crystal	symmetry	case	theory	heat of solution of S on C's site [eV]	heat of solution of S on C's site at saturation [eV]	change of volume by one atom of S on C's site [Å³]
Nb$_{10}$C$_{7}$	C2/m	dilute solid solution of sulfur	r²SCAN	-0.42	1.65	7.8
Hf4AlC2	Cmcm	dilute S solute	r²SCAN	-3.23	0.29	9.1
Zr$_{2}$GaC MAX phase	-	dilute solid solution of sulfur	r²SCAN	-2.44	1.15	7.9
TiNb2C2	C2/c	dilute S solute	r²SCAN	-0.71	2.18	7.8